r²SCAN gives BaAg5Al2 in Immm a ΔE_f of -0.11 eV per atom.

r²SCAN gives NH4ZrSnF7 in Pmna a N–H nearest-neighbor distance of 1.02 Å, a H–F nearest-neighbor distance of 1.75 Å, a Zr–F nearest-neighbor distance of 2.04 Å and a Sn–F nearest-neighbor distance of 2.12 Å.

r²SCAN gives Ti2Si in Pnma a (ρλ)_max (worst transport axis) of 30.0 ×10⁻¹⁶ Ω m².

r²SCAN+rVV10 predicts that CuC12N4H8Br2 in P-1 has a number of electrons in occupied 1s states per H atom of 0.7, a DOS-weighted average of E − E_VBM over occupied H 1s states of -6.60 eV, a number of electrons in occupied 4p states per Br atom of 5.6 and a DOS-weighted average of E − E_VBM over occupied Br 4p states of -1.18 eV.

r²SCAN+rVV10 predicts that FrSnAs in P63mc has an energy above the ground-state hull of 12 meV per atom, a theoretical density of 6.35 g/cm3 and a formation energy with SOC of -0.458 eV per atom.

r²SCAN predicts that NiIrGe2 in Pmc21 has a V/N of 14.5 Å³/atom.

r²SCAN predicts that Cu2ZrSeS2 in C2/m has a V/N of 19.3 Å³/atom.

r²SCAN predicts that YNiGe3 in I4mm has a ħω_p (intraband, unscreened) of 4.75 eV, a minimum principal-axis bare plasma energy ħω_p,min of 2.64 eV, a ħω of the lowest plasmon of 16.11 eV, a −ε′/ε″ (633 nm) of 0.14, an opaque-surface solar absorptance α_sol of 37 % and a VLT (10 nm film) of 16 %.

r²SCAN+U predicts that AcNpO4 in C2/c has a calculated band-gap energy of 1.46 eV.

r²SCAN+rVV10 predicts that Sr2CuHfSe5 in Cmc21 has a total DOS at the Fermi energy calculated with SOC of 0.36 per eV per atom.

r²SCAN+rVV10 gives Sn3Se4 in C2/m a reflectivity for light of wavelength 450 nm of 42 %, a reflectivity for light of wavelength 550 nm of 40 %, a reflectivity for light of wavelength 633 nm of 33 % and a reflectivity for light of wavelength 650 nm of 33 %.

r²SCAN gives Ca3Hf2ZrAs6 in C2/m a ΔE_f of -1.37 eV per atom.

r²SCAN+rVV10 gives Ba5As2O2 in Ima2 a ratio of bulk modulus to shear modulus of 2.50, a longitudinal sound velocity of 3.61 km/s, a shear-wave speed c_s of 1.85 km/s, an average sound velocity of 2.07 km/s, a Debye temperature θ_D of 194 K and a minimum lattice thermal conductivity κ_min of 0.41 W m-1 K-1.

r²SCAN + SOC predicts that BaPb4Cl10 in R-3m has a hole-band spin splitting of 0.00 meV, a valence-band spin-splitting coefficient α of 0.00 eV Å, a CB spin splitting of 0.00 meV and a spin-splitting coefficient α for conduction electrons of 0.00 eV Å.

r²SCAN+U gives Na2Co(CO3)(SO4) in P21 a C–O nearest-neighbor distance of 1.25 Å, a S–O nearest-neighbor distance of 1.47 Å, a Co–O nearest-neighbor distance of 2.04 Å and a Na–O nearest-neighbor distance of 2.23 Å.

r²SCAN+rVV10 gives BaMg2As2 in Fddd a number of electrons in occupied 5p states per Ba atom of 6.0, a DOS-weighted average of E − E_VBM over occupied Ba 5p states of -13.43 eV, a number of electrons in occupied 4s states per As atom of 1.8, a DOS-weighted average of E − E_VBM over occupied As 4s states of -9.82 eV, a number of electrons in occupied 4p states per As atom of 5.0 and a DOS-weighted average of E − E_VBM over occupied As 4p states of -1.69 eV.